First-principles data

ordered In₀.₅Ga₀.₅P₀.₇₅Sb₀.₂₅ (P3m1), silicon on the phosphorus site (site 1 of 3), 1 out of 12 by WC (remark: doubtful: it includes the strain energy of another functional's geometry) -> ΔE_sub 1.18 eV
Zr₂TiCu, (110)-oriented slab, ~11 Å thick by HSE -> electronic density of states near the Fermi level (within about 0.2 eV) 0.867 states/eV per atom
BaNiSn₂ (R3̄m), (112̄0) surface, slab thickness = 4.3 Å by HSE (remark: doubtful: it includes the strain energy of another functional's geometry) -> surface energy 0.70 J/m²
kesterite-type CZTSe, bismuth on the tin site, 1 out of 4 by OFR2 (remark: doubtful: it includes the strain energy of another functional's geometry) -> ΔE_sub 0.91 eV
YFeF₆, atomically thin sheet by r²SCAN+rVV10 -> maximum site-projected spin moment 4.180 Bohr magnetons
Ti2FeIn (P4/mmm), (110) surface, 8.2 Å film by MS-B86bl -> work function Φ 4.28 eV
WMo2Se3Te3 (Cm) by r²SCAN+rVV10 -> calculated energy band gap 1.01 eV
MoIr2 (I41/amd), (101) surface, 7.6 Å film by rev-vdW-DF2 -> work function Φ 5.16 eV
SrCaAuAl (Amm2) by r²SCAN+D3(BJ)+SOC -> electronic density of states near the Fermi level (within about 0.2 eV) 0.766 states/eV per atom, average vF 4.173 10⁵ m/s
Nb₃SBr₇ (P3m1), atomically thin sheet, thickness 1 layer by r²SCAN+D3(BJ) (remark: doubtful) -> electron affinity χ 5.14 eV
ordered Zr₀.₅Ti₁.₅CS (P3m1), neutral missing zirconium atom, supercell of 32 atoms by AM05 -> electronic density of states near the Fermi level (within about 0.4 eV) 0.330 states/eV per atom
TiMnTe₄ (P3̄m1), neutral titanium-on-tellurium antisite (next to 3 Mn), supercell of 24 atoms by r²SCAN+rVV10 (remark: doubtful) -> mean radial shift ⟨Δr⟩ of the defect's first neighbours (negative if inward) 0.282 angstrom, greatest distance moved by any host atom 0.383 angstrom
La₂Ir₃PdAl₄ (P4̄m2), neutral native aluminum interstitial, 40-atom supercell, referenced to the pure elements by GGA-PBEsol -> defect formation enthalpy ΔHf 2.23 eV
HfNiGe (F4̄3m) by GGA-PBEsol -> ΔEf -0.79 eV atom⁻¹
ordered NaBr₀.₂I₀.₈ (I4/mmm) by HISS+SOC -> calculated energy band gap 4.70 eV
A15 Mo₃Sn, bismuth on the tin site, 1 out of 8 by r²SCAN -> ΔE_sub 1.79 eV